{"compound": "reaction Ir(EtCp)(cod)* → Ir(cod)* + (EtCp)* on Ir(111) precovered with 0.6 (EtCp) per nm²", "system": "1.61 nm² cell, cod: 1,5-cyclooctadiene", "method": "rev-vdW-DF2", "remark": "this method missed its lab check on clean surfaces' barriers; a lower path, on which other bonds change too, may exist; the saddle is mainly another motion than the bond's breaking; it binds differently on the clean surface; the clean surface's value is doubtful", "coverage-induced shift of the transition-state energy from its clean-surface value, both relative to the gas phase [eV]": 0.35}
{"compound": "amorphous InGaZnO4 of low density (5.53 g/cm³)", "system": "In atom (bonded to 6 O; 2.69 Å from the defect) at interstitial H (charge +1; as a hydroxyl; nearest metals Zn at 2.4 Å, Zn at 2.4 Å, Zn at 2.4 Å, Ga at 2.4 Å and In at 2.7 Å)", "method": "DFT-r2SCAN", "remark": "such values missed their lab check, which had only other elements; a learned potential made the glass", "quadrupole coupling constant C_Q of ¹¹⁵In [MHz]": 224, "ηQ": 0.56}
{"compound": "La₃HfBi₅", "space_group": "No. 193", "system": "DFT-r2SCAN optimised crystal structure", "method": "HSE06 + Boltzmann transport with a constant mean free path", "remark": "not checked against measurements; without dispersion, so weakly bound layers or chains may lie too far apart", "three-axis average of the transverse orbital MR at a field-mean free path product of 100 T nm [%]": 2.4, "three-axis average of the transverse orbital MR at a field-mean free path product of 1000 T nm [%]": 39, "longitudinal orbital MR ratio [ρ(B) − ρ(0)]/ρ(0) at Bℓ = 100 T nm, three-axis mean [%]": 1.6, "longitudinal orbital MR ratio [ρ(B) − ρ(0)]/ρ(0) at Bℓ = 1000 T nm, three-axis mean [%]": 17}
{"compound": "CaIn", "space_group": "No. 221", "system": "DFT-r2SCAN optimised crystal structure", "method": "PBEsol + Boltzmann transport with a constant mean free path", "remark": "the same calculation in r2SCAN missed its lab check; the lattice has imaginary phonons at 295 K in one or more functionals; the mean Hall coefficient's sign depends on the scattering that is assumed", "ordinary low-field Hall coefficient RH at 295 K (negative for electrons) [×10⁻¹⁰ m³/C]": 0.755}
{"compound": "Et2Zn on a clean Al(111) surface", "system": "undissociated, 0.91 molecules/nm²", "method": "r²SCAN+rVV10", "remark": "at best metastable, as a reacted form is lower in r2SCAN+rVV10", "shortest bond from adsorbate Zn to surface Al [angstrom]": 2.58, "maximum change in Zn–C bond length upon adsorption [angstrom]": 0.078, "largest Δd(C-C) on adsorption [angstrom]": -0.011}
{"compound": "SiF(CH₃)₂* dissociation into SiFCH₃* and CH₃* on Ru(0001)", "method": "optB88-vdW//rev-vdW-DF2", "remark": "not checked against measurements", "reaction energy E_rxn, non-interacting separate adsorbates [eV]": -0.35}
{"compound": "bare W(110)", "system": "reaction HfCl4 → HfCl3* + Cl* at a full inhibitor layer of pyrrole (bound by pyrrole → C4H4N* + ½ H2; 4.7 per nm²), 1.48 nm² cell, gas at 10 Pa", "method": "transition-state theory on rev-vdW-DF2//r²SCAN+rVV10", "remark": "not checked against measurements; with estimated vibrations", "common logarithm of the forward reaction rate coefficient (per second, from the adsorbed state) at 250 °C": -1.9}
{"compound": "amorphous mixed oxide of indium, gallium and zinc in the atomic proportions 3:1:2", "system": "O atom (bonded to 1 In and 3 Zn at 1.89 to 2.15 Å), quenched sample no. 1, free of defects", "method": "DFT-r2SCAN", "remark": "such values missed their lab check; a learned potential made the glass", "¹⁷O quadrupolar coupling constant C_Q [MHz]": 0.46, "ηQ": 0.79}